Task: estimate the GGA-PBEsol result for a substitutional Se impurity at the S site (site 2 of 3) in wittichenite (Cu3BiS3) (1 in 12) (remark: doubtful: it includes the strain energy of another functional's geometry).
Answer: energy of substitution 0.2 eV